DFT results

- t-HfO2: DFT (PBE) (remark: doubtful: it includes the strain energy of another functional's geometry) formation energy per atom -3.40 eV/atom; vs measured: HfO2 (monoclinic, P21/c): formation enthalpy = -1144.7 kJ/mol (298 K)
- BiNa3 (110) (Fm-3m), 16.1 Å slab: r2SCAN meta-GGA conduction band minimum below the vacuum level 3.21 eV
- TaMoAs2I2 (Cm): DFT-LDA (remark: doubtful: it includes the strain energy of another functional's geometry) formation energy per atom -0.28 eV/atom
- NiCoSi4 (C2/m): MACE-MPA-0 (machine-learned potential) mean atomic volume 13.1 Å³/atom
- Al5GaTi6 (001) (C2/m), 5.9 Å slab: r2SCAN+SOC density of states within about 0.2 eV of the Fermi energy 1.137 states/eV per atom
- W2NbTaSi8 (010) (Cmm2), 8.0 Å slab: DFT (PBE) (remark: doubtful: it includes the strain energy of another functional's geometry) γ_surf 2.18 J m⁻²
- Bi2S3, 2D sheet: r2SCAN meta-GGA conduction band minimum below the vacuum level 4.30 eV
- m-ZrO2 (001), 5.3 Å slab: PET-OMAD-S+D3(BJ) (machine-learned potential) γ_surf 1.75 J m⁻²; vs measured: ZrO2 (monoclinic, P21/c): mean surface energy = 1.9 J/m² (surface enthalpy, derived from experimental data)
- NiCoV2SiGe (I2_12_12_1): DFT (PBE) crystallographic density D_x 6.400 g/cm3, avg. NN distance r_NN 2.349 Å, lattice parameter along the a axis 5.495 Å, unit-cell parameter b 5.496 Å, cell parameter along the c axis 11.01 Å, average nearest-neighbor distance around Si (CN = 4) 2.352 Å
- ordered MgS0.5Se0.5 (P-4m2), neutral native S interstitial (S_{i}), supercell size: 32 atoms, reference: pure elements: DFT-LDA (remark: doubtful: it includes the strain energy of another functional's geometry) formation enthalpy 0.64 eV
- Mg6CdZnO8 (P4/mmm), As substituting for O (next to 6 Mg), 1 in 16: HSE06 hybrid DFT calculated widest band gap in the vicinity of the Fermi level 1.550 eV, calculated gap between the highest occupied and lowest unoccupied levels 0.000 eV, total magnetization of the cell 1 μ_B, largest atomic spin magnetic moment 0.368 μ_B
- AlNiCoRu (110) (F-43m), 8.1 Å slab: r2SCAN meta-GGA (remark: doubtful: it includes the strain energy of another functional's geometry) γ_surf 2.13 J m⁻²